Calculated properties

formula & space group & experimental value & theory & n$_{max}$ − n$_{min}$ & index of refraction \\
\hline
Ac$_2$O$_3$ & P$\bar{3}$m1, no. 164 & - & r2SCAN, of the electrons alone, at long wavelengths & 0.015 & 2.051 \\
Rb2GeI2Br2 & Fmm2 & - & r2SCAN, of the electrons alone, at long wavelengths & 0.263 & 2.189 \\
Sc(CO3)F & Pmma & - & HSE06, of the electrons alone, at long wavelengths & 0.282 & 1.614 \\
Cd$_2$Cl$_3$ & C2/m, no. 12 & - & r2SCAN, of the electrons alone & 0.171 & 1.914 \\
KB$_3$O$_5$ & Cm, no. 8 & - & r2SCAN, of the electrons alone, at long wavelengths & 0.070 & 1.451 \\
Ra$_2$LaI$_2$Br$_5$ & P2$_1$/m, no. 11 & - & r2SCAN, of the electrons alone & 0.059 & 1.993 \\
Cs$_2$SnSb$_2$ & Ibam, no. 72 & - & r2SCAN, of the electrons alone, at long wavelengths & 0.665 & 2.544 \\
LiMg$_2$SbTe & P3m1, no. 156 & - & r2SCAN, of the electrons alone, at long wavelengths & 0.014 & 2.868 \\
PbGeBr2Cl2 & P1 & - & r2SCAN, of the electrons alone, at long wavelengths & 0.179 & 2.112 \\
elpasolite Cs2LiYCl6 & Fm-3m & refractive index = 1.81 (at 305 nm) & r2SCAN, of the electrons alone, at long wavelengths & 0.000 & 1.690 \\
Na2TiMoO6 & R3 & - & HSE06, of the electrons alone, at long wavelengths & 0.399 & 1.937 \\
K$_2$(ClF$_4$)(HF$_2$) & C2/m, no. 12 & - & HSE06, of the electrons alone, at long wavelengths & 0.145 & 1.421 \\